DFT results

Compound  Space group  System  Theory  Remark  Result
TiSSe  C2/m  constrained to the HfSSe lattice  rev-vdW-DF2  -  calculated minimum direct energy gap 0.265 eV
Sc2ZnO4  R3m  -  rigid-ion Morse (force field)  without LO-TO splitting  maximum zone-center phonon frequency (no LO-TO splitting) 883 1/cm